First-principles data

crystal & case & functional & remark & slab kinetic energy at 60.9 fs [eV] \\
\hline
clean (100) surface of silicon with buckled dimers in a p(2×2) arrangement & one impact of a neutral 25 eV H atom, normal impact, in-plane distance from the aim point 1.79 Å for outermost-layer Si and 0.84 Å for Si at depth 1.4 Å, sample at 0 K, depths referenced to the topmost host atom, negative outward & r2SCAN molecular dynamics & the pseudopotentials make the closest collision's repulsion too low; one trajectory, not a mean & 5.36 \\